Simulation summary

1. low-density a-InGaZnO4 model with ρ = 5.24 g·cm⁻³, In atom (bonded to 5 O; 3.94 Å from the defect) at interstitial H (charge +1; as a hydroxyl; nearest metals Ga at 2.4 Å, Zn at 2.4 Å, In at 3.1 Å, Ga at 3.3 Å and Ga at 3.3 Å): LAK on r2SCAN geometries (remark: such values missed their lab check, which had only other elements; a learned potential made the glass) quadrupole coupling C_Q of ¹¹⁵In 355 MHz